Calculated properties

In on Ge's site next to a vacancy of Ge in diamond-cubic Ge [Fd-3m] (in its lowest form at each charge) was studied in DD-r2SCAN (remark: the spin is unsure), where its lowest principal value of the defect elastic dipole, q = -1, Fermi energy at the valence-band maximum (expansion positive) equals -17.6 eV, its intermediate principal value of the force dipole tensor (elastic dipole, positive for dilation of the crystal) in the -1 charge state, EF at the valence band top equals -2.0 eV and its highest elastic dipole principal value for the defect with charge -1, Fermi level at the top of the valence band (expansion positive) equals -2.0 eV.
Within HSE06, interstitial Hf in Si2N2O [Cmc21] (in the lowest form on its migration path) (remark: the supercell may bias an open shell's anisotropy; not checked against measurements) is found to have a lowest principal value of the defect elastic dipole, q = +2, Fermi energy at the valence-band maximum (expansion positive) of -6.6 eV, an intermediate principal value of the force dipole tensor (elastic dipole, positive for dilation of the crystal) in the +2 charge state, EF at the valence band top of 1.0 eV and a highest elastic dipole principal value for the defect with charge +2, Fermi level at the top of the valence band (expansion positive) of 8.3 eV.
Within HSEsol, the complex formed by Nb incorporated on the Hf sublattice and Lu incorporated on the Hf sublattice in monoclinic hafnium dioxide [P2_1/c] (most stable geometry for each charge state) (remark: the supercell may bias an open shell's anisotropy; not checked against measurements) is found to have a lowest principal value of the defect elastic dipole, q = +1, Fermi energy at the valence-band maximum (expansion positive) of -0.7 eV, an intermediate principal value of the force dipole tensor (elastic dipole, positive for dilation of the crystal) in the +1 charge state, EF at the valence band top of 0.6 eV and a highest elastic dipole principal value for the defect with charge +1, Fermi level at the top of the valence band (expansion positive) of 2.5 eV.
The complex formed by Zr incorporated on the Al sublattice and Ca incorporated on the Al sublattice in wurtzite aluminium nitride (most stable geometry for each charge state) was studied in r2SCAN (remark: not checked against measurements), where its lowest principal value of the defect elastic dipole, q = +1, Fermi energy at the valence-band maximum (expansion positive) equals 24.2 eV, its intermediate principal value of the force dipole tensor (elastic dipole, positive for dilation of the crystal) in the +1 charge state, EF at the valence band top equals 25.6 eV and its highest elastic dipole principal value for the defect with charge +1, Fermi level at the top of the valence band (expansion positive) equals 29.5 eV.
The complex formed by N incorporated on the O sublattice and C incorporated on the Si sublattice in α-quartz silicon dioxide (most stable geometry for each charge state) was studied in DD-r2SCAN (remark: the supercell may bias an open shell's anisotropy; not checked against measurements), where its lowest eigenvalue of the elastic dipole tensor in charge state 0 (positive for lattice expansion) equals -8.7 eV, its middle principal value of the elastic dipole tensor Pij at q = 0 (positive = expands the crystal) equals -7.3 eV and its highest principal component of the elastic dipole tensor, P_max (charge state 0, positive for expansion of the host) equals -2.7 eV.
Within HSE06, the complex formed by Si incorporated on the Al sublattice and C incorporated on the O sublattice in α-aluminium oxide [R-3c] (most stable geometry for each charge state) (remark: the supercell may bias an open shell's anisotropy; not checked against measurements) is found to have a lowest principal value of the defect elastic dipole, q = +1, Fermi energy at the valence-band maximum (expansion positive) of -2.3 eV, an intermediate principal value of the force dipole tensor (elastic dipole, positive for dilation of the crystal) in the +1 charge state, EF at the valence band top of 1.3 eV and a highest elastic dipole principal value for the defect with charge +1, Fermi level at the top of the valence band (expansion positive) of 12.2 eV.
Within HSE06, the complex formed by an In vacancy defect and S incorporated on the P sublattice in zinc-blende indium(III) phosphide [F-43m] (most stable geometry for each charge state) (remark: the spin is unsure) is found to have a lowest eigenvalue of the elastic dipole tensor in charge state 0 (positive for lattice expansion) of -4.1 eV, a middle principal value of the elastic dipole tensor Pij at q = 0 (positive = expands the crystal) of -4.0 eV and a highest principal component of the elastic dipole tensor, P_max (charge state 0, positive for expansion of the host) of 0.6 eV.
The complex formed by P incorporated on the Si sublattice and Mg incorporated on the Si sublattice in beta-trisilicon tetranitride [P6_3/m] (most stable geometry for each charge state) was studied in DD-r2SCAN (remark: not checked against measurements), where its lowest principal value of the defect elastic dipole, q = -1, Fermi energy at the valence-band maximum (expansion positive) equals 6.5 eV, its intermediate principal value of the force dipole tensor (elastic dipole, positive for dilation of the crystal) in the -1 charge state, EF at the valence band top equals 10.3 eV and its highest elastic dipole principal value for the defect with charge -1, Fermi level at the top of the valence band (expansion positive) equals 14.5 eV.
Within HSE06, the complex formed by Ti incorporated on the Zr sublattice and Mg incorporated on the Zr sublattice in monoclinic zirconium oxide [P2_1/c] (most stable geometry for each charge state) (remark: not checked against measurements) is found to have a lowest principal value of the defect elastic dipole, q = -2, Fermi energy at the valence-band maximum (expansion positive) of -11.0 eV, an intermediate principal value of the force dipole tensor (elastic dipole, positive for dilation of the crystal) in the -2 charge state, EF at the valence band top of -7.5 eV and a highest elastic dipole principal value for the defect with charge -2, Fermi level at the top of the valence band (expansion positive) of -0.7 eV.
Within HSEsol, Mg on Si's site next to interstitial F in 4H-SiC [P63mc] (in its lowest form at each charge) (remark: not checked against measurements) is found to have a lowest principal value of the defect elastic dipole, q = -1, Fermi energy at the valence-band maximum (expansion positive) of 17.6 eV, an intermediate principal value of the force dipole tensor (elastic dipole, positive for dilation of the crystal) in the -1 charge state, EF at the valence band top of 18.1 eV and a highest elastic dipole principal value for the defect with charge -1, Fermi level at the top of the valence band (expansion positive) of 33.4 eV.
The complex formed by Ta incorporated on the Hf sublattice and C incorporated on the O sublattice in HfZrO4 (hafnium zirconate) [Pc] (ordered alloy, lowest-energy configuration for each charge state) was studied in HSE06 (remark: not checked against measurements), where its lowest principal value of the defect elastic dipole, q = -1, Fermi energy at the valence-band maximum (expansion positive) equals 0.3 eV, its intermediate principal value of the force dipole tensor (elastic dipole, positive for dilation of the crystal) in the -1 charge state, EF at the valence band top equals 5.1 eV and its highest elastic dipole principal value for the defect with charge -1, Fermi level at the top of the valence band (expansion positive) equals 6.7 eV.
Within HSE06, Hg incorporated on the Sn sublattice in rutile stannic oxide (most stable geometry for each charge state) (remark: the supercell may bias an open shell's anisotropy; not checked against measurements) is found to have a lowest principal value of the defect elastic dipole, q = -1, Fermi energy at the valence-band maximum (expansion positive) of 7.3 eV, an intermediate principal value of the force dipole tensor (elastic dipole, positive for dilation of the crystal) in the -1 charge state, EF at the valence band top of 8.6 eV and a highest elastic dipole principal value for the defect with charge -1, Fermi level at the top of the valence band (expansion positive) of 16.6 eV.